Calculated properties

1. wurtzite gallium(III) nitride (P6₃mc), beryllium-magnesium pair (Be_Ga–Mg_Ga), charge -1, spin 1/2, about C1 symmetry, nucleus: Ga with 4 N at 1.94 to 1.96 Å, 3.44 Å from the atom with the most spin: HSE06 (remark: the isotropic part lacks core polarization) principal ⁶⁹Ga hyperfine value (smallest in size) -15.1 MHz, principal ⁶⁹Ga hyperfine value (middle in size) -16.4 MHz, principal ⁶⁹Ga hyperfine value (largest in size) -16.9 MHz